According to r2SCAN+rVV10, CH<sub>4</sub>/fluorinated m-HfO<sub>2</sub>(-111) (18.3 F nm⁻²) (not dissociated, surface concentration 0.76E14 cm-2) (remark: the surface is metastable, as it has a lower form) has a surface deformation energy of 0.01 eV, a distortion energy of the adsorbate, E<sub>dist</sub>,ads of 0.00 eV, a ΔE<sub>int</sub> of the deformed adsorbate and slab of -0.20 eV, a nonlocal correlation contribution to the adsorption energy (dispersion) of -0.13 eV, a ZPE change on adsorption of 0.04 eV and a top harmonic vibrational wavenumber of the adsorbate of 3154 cm⁻¹. According to r2SCAN+rVV10, neopentane adsorbed on bare Cu(111) (coverage 1.14 per nm², intact) has a surface deformation energy of 0.00 eV, a distortion energy of the adsorbate, E<sub>dist</sub>,ads of 0.01 eV, a ΔE<sub>int</sub> of the deformed adsorbate and slab of -0.45 eV and a nonlocal correlation contribution to the adsorption energy (dispersion) of -0.34 eV. According to r2SCAN+rVV10, adsorbed N<sub>2</sub>O on CH<sub>3</sub>-terminated amorphous SiO<sub>2</sub>, with 4.1 CH<sub>3</sub> per nm² bonded to surface Si (not dissociated, surface concentration 0.69E14 cm-2) (remark: one small patch, and a learned potential made the glass) has a surface deformation energy of 0.00 eV, a distortion energy of the adsorbate, E<sub>dist</sub>,ads of 0.00 eV, a ΔE<sub>int</sub> of the deformed adsorbate and slab of -0.32 eV, a nonlocal correlation contribution to the adsorption energy (dispersion) of -0.19 eV, a ZPE change on adsorption of 0.02 eV and a top harmonic vibrational wavenumber of the adsorbate of 2339 cm⁻¹. According to r2SCAN+rVV10, SiHMe3 adsorbed on bare Mo(110) (coverage 0.89 per nm², intact) (remark: at best metastable, as a reacted form is lower in r2SCAN+rVV10) has a surface deformation energy of 0.06 eV, a distortion energy of the adsorbate, E<sub>dist</sub>,ads of 0.06 eV, a ΔE<sub>int</sub> of the deformed adsorbate and slab of -0.67 eV and a nonlocal correlation contribution to the adsorption energy (dispersion) of -0.41 eV. According to r2SCAN+rVV10, CO<sub>2</sub> on bare TiN(111) (Ti termination) (not dissociated, surface concentration 1.08E14 cm-2) (remark: the slab's magnetism is unchecked; the slab's magnetism is probably much exaggerated; at best metastable, as a reacted form is lower in r2SCAN+rVV10) has a surface deformation energy of 0.22 eV, a distortion energy of the adsorbate, E<sub>dist</sub>,ads of 5.16 eV, a ΔE<sub>int</sub> of the deformed adsorbate and slab of -8.72 eV, a nonlocal correlation contribution to the adsorption energy (dispersion) of -0.25 eV, a ZPE change on adsorption of -0.03 eV and a top harmonic vibrational wavenumber of the adsorbate of 1056 cm⁻¹. According to r2SCAN+rVV10, SiMe3(NMe2) adsorbed on bare bixbyite In2O3(111) (coverage 0.56 per nm², intact) has a surface deformation energy of 0.20 eV, a distortion energy of the adsorbate, E<sub>dist</sub>,ads of 0.39 eV, a ΔE<sub>int</sub> of the deformed adsorbate and slab of -2.03 eV and a nonlocal correlation contribution to the adsorption energy (dispersion) of -0.61 eV. At the r2SCAN+rVV10 level, Ru(EtCp)2 adsorbed on AlN(0001), with NH2 on three in four of the top Al atoms and NH3 on the rest (not dissociated, surface concentration 1.00E14 cm-2) (remark: the slab has an unscreened polarization field) shows a surface deformation energy of 0.01 eV, a distortion energy of the adsorbate, E<sub>dist</sub>,ads of 0.04 eV, a ΔE<sub>int</sub> of the deformed adsorbate and slab of -0.73 eV and a nonlocal correlation contribution to the adsorption energy (dispersion) of -0.58 eV. According to r2SCAN+rVV10, the WCl<sub>6</sub>/Si(100) adsorption system, bare p(2×2) substrate with buckled dimers (not dissociated, surface concentration 0.85E14 cm-2) (remark: partly dissociated, with a bond stretched by over 18%; at best metastable, as a reacted form is lower in r2SCAN+rVV10) has a surface deformation energy of 0.71 eV, a distortion energy of the adsorbate, E<sub>dist</sub>,ads of 2.36 eV, a ΔE<sub>int</sub> of the deformed adsorbate and slab of -6.49 eV and a nonlocal correlation contribution to the adsorption energy (dispersion) of -0.42 eV. According to r2SCAN+rVV10, HCl adsorbed on bare amorphous Al2O3 (coverage 0.90 per nm², intact) (remark: one small patch, and a learned potential made the glass; at best metastable, as a reacted form is lower in r2SCAN+rVV10) has a surface deformation energy of 0.14 eV, a distortion energy of the adsorbate, E<sub>dist</sub>,ads of 0.01 eV, a ΔE<sub>int</sub> of the deformed adsorbate and slab of -0.75 eV, a nonlocal correlation contribution to the adsorption energy (dispersion) of -0.17 eV, a ZPE change on adsorption of 0.06 eV and a top harmonic vibrational wavenumber of the adsorbate of 2609 cm⁻¹. At the r2SCAN+rVV10 level, acetic acid adsorbed on fluorinated bixbyite Y2O3(111), with 3.1 bridging F per nm² (not dissociated, surface concentration 0.52E14 cm-2) (remark: at best metastable, as a reacted form is lower in r2SCAN+rVV10) shows a surface deformation energy of 0.19 eV, a distortion energy of the adsorbate, E<sub>dist</sub>,ads of 0.15 eV, a ΔE<sub>int</sub> of the deformed adsorbate and slab of -1.73 eV and a nonlocal correlation contribution to the adsorption energy (dispersion) of -0.19 eV. According to r2SCAN+rVV10, atomic fluorine on the bare Ni(100) surface (coverage of 1.04 nm⁻²) has a surface deformation energy of 0.09 eV, a ΔE<sub>int</sub> of the deformed adsorbate and slab of -4.66 eV, a nonlocal correlation contribution to the adsorption energy (dispersion) of -0.08 eV, a ZPE change on adsorption of 0.03 eV and a top harmonic vibrational wavenumber of the adsorbate of 336 cm⁻¹. At the r2SCAN+rVV10 level, H<sub>2</sub>O at the mono-H-terminated Ge(110) surface, one H per topmost Ge (not dissociated, surface concentration 0.74E14 cm-2) shows a surface deformation energy of 0.01 eV, a distortion energy of the adsorbate, E<sub>dist</sub>,ads of 0.00 eV, a ΔE<sub>int</sub> of the deformed adsorbate and slab of -0.16 eV, a nonlocal correlation contribution to the adsorption energy (dispersion) of -0.06 eV, a ZPE change on adsorption of 0.03 eV and a top harmonic vibrational wavenumber of the adsorbate of 3888 cm⁻¹. At the r2SCAN+rVV10 level, SiMe3(NMe2) adsorbed on chlorinated rutile TiO2(110), with 2.6 terminal Cl and 2.6 bridging Cl per nm² (coverage 0.87 per nm², intact) (remark: the gap nearly closes, so it's sensitive to the cell and method) shows a surface deformation energy of 0.11 eV, a distortion energy of the adsorbate, E<sub>dist</sub>,ads of 0.07 eV, a ΔE<sub>int</sub> of the deformed adsorbate and slab of -1.04 eV and a nonlocal correlation contribution to the adsorption energy (dispersion) of -0.51 eV. At the r2SCAN+rVV10 level, atomic H adsorbed on Ru(0001), with a quarter layer of O in hcp hollows (2×2) (coverage 0.99 per nm²) shows a surface deformation energy of 0.05 eV, a ΔE<sub>int</sub> of the deformed adsorbate and slab of -2.81 eV, a nonlocal correlation contribution to the adsorption energy (dispersion) of -0.05 eV, a ZPE change on adsorption of 0.17 eV and a top harmonic vibrational wavenumber of the adsorbate of 1155 cm⁻¹. At the r2SCAN+rVV10 level, H<sub>2</sub>O on wurtzite ZnO(0001) fluorinated with 5.6 nm⁻² bridging F (not dissociated, surface concentration 0.92E14 cm-2) (remark: the slab has an unscreened polarization field; a bond of the surface opens) shows a surface deformation energy of 0.40 eV, a distortion energy of the adsorbate, E<sub>dist</sub>,ads of 0.03 eV, a ΔE<sub>int</sub> of the deformed adsorbate and slab of -1.58 eV, a nonlocal correlation contribution to the adsorption energy (dispersion) of -0.11 eV, a ZPE change on adsorption of 0.13 eV and a top harmonic vibrational wavenumber of the adsorbate of 3459 cm⁻¹. According to r2SCAN+rVV10, Ti(OiPr)4 adsorbed on a free monolayer of h-BN (not dissociated, surface concentration 0.74E14 cm-2) has a surface deformation energy of 0.01 eV, a distortion energy of the adsorbate, E<sub>dist</sub>,ads of 0.03 eV, a ΔE<sub>int</sub> of the deformed adsorbate and slab of -0.91 eV and a nonlocal correlation contribution to the adsorption energy (dispersion) of -0.64 eV.